First-principles data

Compound  System  Functional  Remark  C_Q(¹⁷O) [MHz]  Electric-field-gradient (EFG) asymmetry η
InGaZnO<sub>4</sub> (amorphous)  O atom (bonded to 1 In, 1 Ga and 1 Zn; 1.94 Å from the defect) at interstitial H (charge +1; as a hydroxyl; nearest metals Ga at 2.3 Å, Zn at 2.5 Å, Zn at 2.5 Å, In at 2.6 Å and Zn at 2.7 Å)  r2SCAN  such values missed their lab check; a learned potential made the glass  5.04  0.55